## Ga2Ge2O7 in No. 12
DFT (LDA) results
electron effective mass: 0.26 m₀

## Na2S3 in No. 43
rev-vdW-DF2 results
remark: doubtful
electron effective mass: 1.28 m₀

## TlInSeCl6 in I-4
DFT-PBEsol results
electron effective mass: 0.50 m₀

## Be2Mg2SeTe3 in P-4m2
DFT-PBEsol results
electron effective mass: 0.29 m₀

## Al3InSbAs3 in No. 156
DFT-HSE06 results
electron effective mass: 0.12 m₀

## Ga5P2AsSb2 in No. 119
r²SCAN+SOC results
electron effective mass: 0.07 m₀

## Zr2SrCa2O7 in No. 139
r²SCAN+D3(BJ) results
electron effective mass: 0.54 m₀

## ZrSr6O8 in No. 225
DFT-PBEsol results
electron effective mass: 0.66 m₀

## MgCa2AsSb in No. 36
DFT (LDA) results
electron effective mass: 0.28 m₀

## Cd2ZnTe3 in No. 36
DFT-r2SCAN results
electron effective mass: 0.10 m₀

## Al4GaP5 in No. 119
WC results
remark: doubtful
electron effective mass: 0.32 m₀

## Al2In3P3As2 in No. 160
r²SCAN+D3(BJ) results
electron effective mass: 0.11 m₀